Calculated properties

Formula  Theory  Remark  Reaction energy with each species adsorbed separately [eV]
surface reaction CHOH_ads → COH_ads + H_ads on single-crystal Mo(110)  RPBE//rev-vdW-DF2  not checked against measurements  -0.87
CH₂C(O)CHC(C)O(a) → CH₂C(CH)O(a) + CCO(a) on the ruthenium (0001) surface  RPBE//rev-vdW-DF2  not checked against measurements  -0.25